an O vacancy in amorphous In-Ga-Zn oxide (In:Ga:Zn = 1:3:6), mean over sites | DD-PBE0 + transition-state theory with r²SCAN prefactors (remark: a learned potential made the glass; not checked against measurements; in r2SCAN it would probably ionise first at most sites; a larger cell would probably lower r2SCAN's barrier at most sites) | order of magnitude (log10) of the per-second rate of the vacancy's lowest-barrier move at 100 °C, charge state 0: -10.8 | order of magnitude (log10) of the per-second rate of the vacancy's lowest-barrier move at 250 °C, charge state 0: -3.7 | order of magnitude (log10) of the per-second rate of the vacancy's lowest-barrier move at 400 °C, charge state 0: 0.3
oxygen vacancy in 5:1:6 amorphous In-Ga-Zn oxide (In:Ga:Zn cation ratio), mean over sites | HISS + transition-state theory with r²SCAN prefactors (remark: a learned potential made the glass; not checked against measurements; leaves out hops that are too fast for the theory, which lowers the mean) | order of magnitude (log10) of the per-second rate of the vacancy's lowest-barrier move at 250 °C, charge state +2: 7.2 | order of magnitude (log10) of the per-second rate of the vacancy's lowest-barrier move at 400 °C, charge state +2: 8.4
H at an interstitial site in amorphous In-Si oxide (In:Si = 14:1 at. ratio), mean over sites | HSE06 (relaxed in HSE06) + transition-state theory with r²SCAN prefactors (remark: a learned potential made the glass; not checked against measurements; in r2SCAN it would probably ionise first at some sites) | log10 rate constant (s⁻¹) at 100 °C for M–H → M′–H transfer over the lowest barrier, q = -1: 2.2 | log10 rate constant (s⁻¹) at 250 °C for M–H → M′–H transfer over the lowest barrier, q = -1: 5.4 | log10 rate constant (s⁻¹) at 400 °C for M–H → M′–H transfer over the lowest barrier, q = -1: 7.1
O-site vacancy in 1:5 In:Ga amorphous oxide (cation atomic ratio), mean over sites | HISS + transition-state theory with r²SCAN prefactors (remark: a learned potential made the glass; not checked against measurements; leaves out hops that are too fast for the theory, which lowers the mean) | order of magnitude (log10) of the per-second rate of the vacancy's lowest-barrier move at 100 °C, charge state +2: 1.1 | order of magnitude (log10) of the per-second rate of the vacancy's lowest-barrier move at 250 °C, charge state +2: 4.5 | order of magnitude (log10) of the per-second rate of the vacancy's lowest-barrier move at 400 °C, charge state +2: 6.4
H2_i molecule in a-In-Ga-Zn-O at an In:Ga:Zn atomic ratio of 1:4:1, mean over sites beside voids | HSE06 + transition-state theory with r²SCAN prefactors (remark: a learned potential made the glass; not checked against measurements) | log10 rate of the lowest-barrier H2 diffusion hop, in s⁻¹, charge state 0, T = 100 °C: -2.5 | log10 rate of the lowest-barrier H2 diffusion hop, in s⁻¹, charge state 0, T = 250 °C: 1.8 | log10 rate of the lowest-barrier H2 diffusion hop, in s⁻¹, charge state 0, T = 400 °C: 4.2
O vacancy binding two H atoms in a-Ga2O3, mean over sites | HISS + transition-state theory with r²SCAN prefactors (remark: a learned potential made the glass; not checked against measurements) | log10 of the lowest-barrier reaction rate (per second) from two H on metals to one H on metal and a hydroxyl at 100 °C in charge state 0: -5.6 | log10 of the lowest-barrier reaction rate (per second) from two H on metals to one H on metal and a hydroxyl at 250 °C in charge state 0: -0.2 | log10 of the lowest-barrier reaction rate (per second) from two H on metals to one H on metal and a hydroxyl at 400 °C in charge state 0: 2.8
amorphous indium gallium zinc oxide (In:Ga:Zn = 4:1:1 in atomic ratio) with interstitial fluorine, mean over sites | r²SCAN + transition-state theory (remark: a learned potential made the glass; not checked against measurements; a lower hop is often missed; one hop doesn't show how mobile it is) | log10 ν for the lowest-barrier F move to another site, ν in s⁻¹, q = -1, at 100 °C: -0.4 | log10 ν for the lowest-barrier F move to another site, ν in s⁻¹, q = -1, at 250 °C: 3.4 | log10 ν for the lowest-barrier F move to another site, ν in s⁻¹, q = -1, at 400 °C: 5.5
Cl_i in a-InGaZnO4 (quench rate 3 K/ps), mean over sites | r²SCAN + transition-state theory (remark: a learned potential made the glass; not checked against measurements; a lower hop is often missed; one hop doesn't show how mobile it is) | log10 ν for the lowest-barrier Cl move to another site, ν in s⁻¹, q = -1, at 100 °C: -3.4 | log10 ν for the lowest-barrier Cl move to another site, ν in s⁻¹, q = -1, at 250 °C: 1.2 | log10 ν for the lowest-barrier Cl move to another site, ν in s⁻¹, q = -1, at 400 °C: 3.7
N2_i molecule in a-In-Ga-Zn-O at an In:Ga:Zn atomic ratio of 2:3:1, mean over sites beside voids | DD-PBE0 + transition-state theory with r²SCAN prefactors (remark: a learned potential made the glass; not checked against measurements; a lower hop is often missed; one hop doesn't show how mobile it is) | log10 rate of the lowest-barrier N2 diffusion hop, in s⁻¹, charge state 0, T = 100 °C: -16.2 | log10 rate of the lowest-barrier N2 diffusion hop, in s⁻¹, charge state 0, T = 250 °C: -8.0 | log10 rate of the lowest-barrier N2 diffusion hop, in s⁻¹, charge state 0, T = 400 °C: -3.4
two H sitting in one O vacancy of amorphous In-Ga-Zn oxide having In:Ga:Zn = 3:2:1, mean over sites | r²SCAN + transition-state theory (remark: a learned potential made the glass; not checked against measurements; in r2SCAN it would probably ionise first at some sites) | log10 of the lowest-barrier reaction rate (per second) from two H on metals to one H on metal and a hydroxyl at 100 °C in charge state 0: -1.9 | log10 of the lowest-barrier reaction rate (per second) from two H on metals to one H on metal and a hydroxyl at 250 °C in charge state 0: 2.3 | log10 of the lowest-barrier reaction rate (per second) from two H on metals to one H on metal and a hydroxyl at 400 °C in charge state 0: 4.7
fluorine substituting for oxygen in amorphous indium gallium zinc oxide (In:Ga:Zn = 2:2:1), mean over sites | r²SCAN + transition-state theory (remark: a learned potential made the glass; not checked against measurements; a lower hop is often missed; one hop doesn't show how mobile it is) | log10 ν for the lowest-barrier F move to another site, ν in s⁻¹, q = +1, at 100 °C: -8.6 | log10 ν for the lowest-barrier F move to another site, ν in s⁻¹, q = +1, at 250 °C: -2.3 | log10 ν for the lowest-barrier F move to another site, ν in s⁻¹, q = +1, at 400 °C: 1.1
F_O defect in a-Ga-Zn-O (Ga/Zn = 1/1), mean over sites | HISS + transition-state theory with r²SCAN prefactors (remark: a learned potential made the glass; not checked against measurements; a lower hop is often missed; one hop doesn't show how mobile it is) | log10 ν for the lowest-barrier F move to another site, ν in s⁻¹, q = +1, at 100 °C: -9.7 | log10 ν for the lowest-barrier F move to another site, ν in s⁻¹, q = +1, at 250 °C: -3.2 | log10 ν for the lowest-barrier F move to another site, ν in s⁻¹, q = +1, at 400 °C: 0.5
fluorine interstitial (F_i) in amorphous In2O3, mean over sites | DD-PBE0 + transition-state theory with r²SCAN prefactors (remark: a learned potential made the glass; not checked against measurements; a lower hop is often missed; one hop doesn't show how mobile it is) | log10 ν for the lowest-barrier F move to another site, ν in s⁻¹, q = -1, at 100 °C: -0.4 | log10 ν for the lowest-barrier F move to another site, ν in s⁻¹, q = -1, at 250 °C: 3.4 | log10 ν for the lowest-barrier F move to another site, ν in s⁻¹, q = -1, at 400 °C: 5.4
interstitial H in amorphous In-Ge oxide (In:Ge = 5:1), mean over sites | r²SCAN + transition-state theory (remark: a learned potential made the glass; not checked against measurements) | log10 of the intersite proton jump rate in Hz at 100 °C, lowest-barrier hop between O sites, charge state +1: 6.1 | log10 of the intersite proton jump rate in Hz at 250 °C, lowest-barrier hop between O sites, charge state +1: 8.0
interstitial F in amorphous In-Zn oxide (In:Zn = 1:2), mean over sites | r²SCAN + transition-state theory (remark: a learned potential made the glass; not checked against measurements; a lower hop is often missed; one hop doesn't show how mobile it is) | log10 ν for the lowest-barrier F move to another site, ν in s⁻¹, q = -1, at 100 °C: -0.2 | log10 ν for the lowest-barrier F move to another site, ν in s⁻¹, q = -1, at 250 °C: 3.6 | log10 ν for the lowest-barrier F move to another site, ν in s⁻¹, q = -1, at 400 °C: 5.7
amorphous indium gallium zinc oxide (In:Ga:Zn = 10:1:1 in atomic ratio) with interstitial oxygen, mean over sites | DD-PBE0 + transition-state theory with r²SCAN prefactors (remark: a learned potential made the glass; not checked against measurements; it may sooner change its charge at most sites; a lower hop is often missed) | log10 of the per-second rate at which the O–O bond moves to another pair of O by its lowest-barrier path, charge state 0, at 100 °C: -6.6 | log10 of the per-second rate at which the O–O bond moves to another pair of O by its lowest-barrier path, charge state 0, at 250 °C: -0.9 | log10 of the per-second rate at which the O–O bond moves to another pair of O by its lowest-barrier path, charge state 0, at 400 °C: 2.2
O-site vacancy in 2:1 Ga:Zn amorphous oxide (cation atomic ratio), mean over sites | HSE06 + transition-state theory with r²SCAN prefactors (remark: a learned potential made the glass; not checked against measurements) | order of magnitude (log10) of the per-second rate of the vacancy's lowest-barrier move at 100 °C, charge state +2: 2.9
O-site vacancy in 1:2 Sn:Zn amorphous oxide (cation atomic ratio), mean over sites | HSE06 + transition-state theory with r²SCAN prefactors (remark: a learned potential made the glass; not checked against measurements) | order of magnitude (log10) of the per-second rate of the vacancy's lowest-barrier move at 100 °C, charge state +2: 6.0 | order of magnitude (log10) of the per-second rate of the vacancy's lowest-barrier move at 250 °C, charge state +2: 8.0 | order of magnitude (log10) of the per-second rate of the vacancy's lowest-barrier move at 400 °C, charge state +2: 9.0
O vacancy with one H inside, in amorphous InGaO (cation ratio In:Ga = 1:1), mean over sites | DD-PBE0 + transition-state theory with r²SCAN prefactors (remark: a learned potential made the glass; not checked against measurements; in r2SCAN it would probably ionise first at some sites; leaves out hops that are too fast for the theory, which lowers the mean) | log10 rate constant (s⁻¹) at 400 °C for M–H → M′–H transfer over the lowest barrier, q = +1: 1.4
amorphous indium gallium tin oxide (In:Ga:Sn = 1:1:1 in atomic ratio) with interstitial hydrogen, mean over sites | r²SCAN + transition-state theory (remark: a learned potential made the glass; not checked against measurements; in r2SCAN it would probably ionise first at some sites) | log10 rate constant (s⁻¹) at 100 °C for M–H → M′–H transfer over the lowest barrier, q = -1: 4.6 | log10 rate constant (s⁻¹) at 250 °C for M–H → M′–H transfer over the lowest barrier, q = -1: 7.1 | log10 rate constant (s⁻¹) at 400 °C for M–H → M′–H transfer over the lowest barrier, q = -1: 8.5